Simulation summary

When the (100) surface of Zn5Se2Te3 (Imm2) (8.3 Å film) is calculated with DFT-HSE06, the ionization energy is 6.0 eV.

When the InAlBP3(0 1 0) surface (Imm2) (7.4-Å-thick slab) is calculated with HSEsol, the ionization energy is 5.0 eV.

We ran DFT-r2SCAN on Al substituting for Cu in a sheet of Cu2CrSe4 (copper chromium selenide) (1/8 substitution) and found that its ionization energy is 5.4 eV.

We ran DFT-HSE06 on the BaLaNO(11-20) surface (R3m) (7.5-Å-thick slab) and found that its ionization energy is 2.6 eV.

When a sheet of In2ZrI6 (R-3) (1 layer) is calculated with HISS, the ionization energy is 6.1 eV.

When a film, in (110) orientation, of BeSnSb2 (beryllium tin antimonide) (approximately 11 Å thick, indexed in the unit cell of the ordered structure) is calculated with DFT-HSE06, the ionization energy is 4.8 eV.

When the corundum-type indium(III) sulfide(10-10) surface (3.8-Å-thick slab) is calculated with r2SCAN+D4, the ionization energy is 6.6 eV.

We ran LAK on a two-dimensional (2D) nanosheet of Sb6SeTe8 and found that its ionization energy is 5.0 eV.

We ran DFT-r2SCAN on the (100) surface of AgHg2BSe4 (I-4) (14.4 Å film) and found that its ionization energy is 5.7 eV.

We ran MVS on a film, in (001) orientation, of RbNaMgO2 (rubidium sodium magnesium oxide) (approximately 9 Å thick, indexed in the unit cell of the ordered structure) and found that its ionization energy is 3.6 eV.

We ran HSEsol on the Sr2HgAsSb(1 1 0) surface (Cmc2_1) (8.8-Å-thick slab) and found that its ionization energy is 3.2 eV.

When the Sc4GeO8(1 0 0) surface (C2/m) (10.1-Å-thick slab) is calculated with DFT (LDA), the ionization energy is 8.6 eV.

We ran DFT-r2SCAN on the Hf2N2Se(1 0 0) surface (Immm) (3.6-Å-thick slab) and found that its ionization energy is 5.3 eV.

When the (110) surface of SrCaMgAsSb (Cmc21) (8.7 Å film) is calculated with DFT-PBEsol, the ionization energy is 3.1 eV.

When the (010) surface of LaNbO4 (P2/c) (11.3 Å film) is calculated with HSEsol+SOC, the ionization energy is 7.9 eV.

We ran r2SCAN-L on the SnGeSeTe(0 1 0) surface (R3m) (10.4-Å-thick slab) and found that its ionization energy is 4.5 eV.

When a (11-20) film of FrLuSe2 (about 8 Å thick (on the ordered crystal's own axes), with Tl for the outermost Fr) is calculated with DFT-r2SCAN, the ionization energy is 5.2 eV.

We ran SCAN on the (10-10) surface plane of Ba2SrS3 (barium strontium sulfide) (P-3m1) (3.8-Å-thick slab) and found that its ionization energy is 3.6 eV.

We ran HISS+SOC on the (0 1 0) surface plane of phosphorus pentabromide (PBr5) (Pbcm) (8.8-Å-thick slab) and found that its ionization energy is 6.9 eV.

We ran HSE06+D3 on a two-dimensional (2D) nanosheet of SnP2O6F2 (P-3) (2-layer stack) and found that its ionization energy is 9.9 eV.

We ran DFT-PBEsol on the Rb2NiBr4Cl2(1 0 1) surface (I4/mmm) (5.8-Å-thick slab) and found that its ionization energy is 5.9 eV.

We ran DFT-PBEsol on the (11-20) surface of BaPdO3 (P63mc) (11.3 Å film) and found that its ionization energy is 4.8 eV.

When the Hg2SeTe(1 0 0) surface (Pmn2_1) (9.0-Å-thick slab) is calculated with HSE12, the ionization energy is 5.7 eV.

We ran DFT-HSE06 on the Pb4SnSSe4(0 1 0) surface (C2/m) (8.5-Å-thick slab) and found that its ionization energy is 4.7 eV.